r2SCAN meta-GGA run on BeZnSeTe (Pmm2, orthorhombic) finished: longest center-to-vertex distance in the Te coordination polyhedron = 2.594 angstrom
r²SCAN+D3(BJ) run on monoclinic diarsenic tritelluride, uniaxially strained by -1.5% along [001] finished: longest center-to-vertex distance in the Te coordination polyhedron = 3.242 angstrom, mean ε_trans = 0.327 %